First-principles data

Formula, Space group, Theory, Computed energy band gap [eV]
BaSiO₂S, P2₁2₁2₁, HSE06, 5.46
LiInSn₂, P2₁2₁2₁, HSE06, 0.65
La₅Lu₃Hf₈O₂₈, Pm, r2SCANh, 5.48
CsAuTe₂, Cmcm, HSE06, 1.33